crystal  symmetry  system  theory  DOS within ~0.4 eV of EF [states/eV per atom]  DOS spin polarization near EF [%]  total spin moment per cell [μ_B]  maximum spin magnetic moment on a single atom [μ_B]
Co2Pd9Au  P4/mmm  Ni substituting for Co, 1 in 8  r²SCAN  0.944  -43.24  27.61  2.306